At the B2GP-PLYP-D3(BJ)//ωB97X-D3(BJ) level, the gas-phase dissociative ionization e⁻ + SbCl3(OMe2) → SbCl3 + Me2O⁺ + 2 e⁻ (remark: not checked against measurements) shows a thermochemical threshold at 0 K of 10.23 eV.
At the r2SCAN-D4//ωB97X-D3(BJ) level, the gas-phase dissociative electron attachment e⁻ + IrCp(CO)(thf) → IrCp(thf)⁻ (as loosely held pieces) + CO (thf: tetrahydrofuran) (remark: not checked against measurements; a ground state's spin is unsure) shows a thermochemical threshold at 0 K of 2.81 eV.